| Compound | Symmetry | Theory | Remark | Formation energy referenced to the Pm3̄m phases of Sc₃AlC and Sc₃SnC [meV atom⁻¹] |
|---|---|---|---|---|
| Sc6AlSnC2 | Fm-3m | HSE | doubtful: it includes the strain energy of another functional's geometry | -17.83 |